Simulation summary

Re4WC3 [P6_3/mmc, no. 194]
functional: r2SCAN
E_form: -0.04 eV/atom

Ba2CaB2O6 [C2/m, no. 12]
functional: r2SCAN
E_form: -3.10 eV/atom

Sc19CsC14 [I4/m, no. 87]
functional: r2SCAN
E_form: -0.53 eV/atom

Ni7Si2 [P-31m]
functional: r2SCAN
E_form: -0.37 eV/atom

Zr3Hf2N6 [P-3m1, no. 164]
functional: r2SCAN
E_form: -1.81 eV/atom

TaLi2KSi4O12 [C2, no. 5]
functional: r2SCAN
E_form: -2.92 eV/atom

ordered KMgAs0.5P0.5 [Pmma, no. 51]
functional: HSE06
E_form: -0.76 eV/atom

Bi2Pb2Pt [P4bm, no. 100]
functional: r2SCAN+rVV10
E_form: -0.14 eV/atom